clean (010)-oriented NiSi surface (Pnma convention, b shorter than a and c), Cl atom (bonded to Mo, and to Si of the surface; one of 2 alike) of intact adsorbed MoCl5, areal coverage of 0.89 per square nanometer / RPBE ΔSCF on r²SCAN+rVV10 geometries (remark: not checked against measurements; the thin slab distorts; the surface is metastable, as it has a lower form; partly dissociated, with a bond stretched by over 18%; at best metastable, as a reacted form is lower) / core-level Cl 2p3/2 binding-energy shift (relative to Cl bonded to H in gaseous HCl, after adding the adsorbate-free surface's work function) -3.82 eV
bare Ru(0001) surface, Cl atom (bonded to 3 Ru of the surface; one of 3 alike) of reacted MoOCl4 (split into ClMoO (on Ru) and 3 × Cl (on Ru)), areal coverage of 0.99 per square nanometer / RPBE ΔSCF on r²SCAN+rVV10 geometries (remark: not checked against measurements; other products may be lower) / core-level Cl 2p3/2 binding-energy shift (relative to Cl bonded to Mo in gaseous MoOCl4, after adding the adsorbate-free surface's work function) -1.91 eV
hydroxylated monoclinic HfO2(-111) surface (2.3 terminal OH/nm², 2.3 bridging OH/nm²), Cl atom (bonded to Zr, and to 2 Hf of the surface) of intact adsorbed ZrCl4, areal coverage of 0.76 per square nanometer / HSE06 ΔSCF on r²SCAN+rVV10 geometries (remark: not checked against measurements; at best metastable, as a reacted form is lower; a bond of the surface opens) / core-level Cl 2p3/2 binding-energy shift (relative to Cl bonded to Zr in gaseous ZrCl4) -2.48 eV
bare alpha-Al2O3 (0001), Cl atom (in Cl3Hf; bonded to Hf, and to Al of the surface; Cl-Hf 2.60 Å, Cl-surface Al 2.24 Å) of the adsorbed product of the step HfCl4 → HfCl3* + Cl*, areal coverage of 0.73 per square nanometer / r²SCAN ΔSCF on r²SCAN+rVV10 geometries (remark: not checked against measurements; the product may have lower forms) / core-level Cl 2p3/2 binding-energy shift (relative to Cl bonded to Hf in gaseous HfCl4) -1.37 eV / initial-state part of the Cl 2p3/2 shift (relative to Cl bonded to Hf in gaseous HfCl4) -0.58 eV / final-state (screening) part of the Cl 2p3/2 shift (relative to Cl bonded to Hf in gaseous HfCl4) -0.79 eV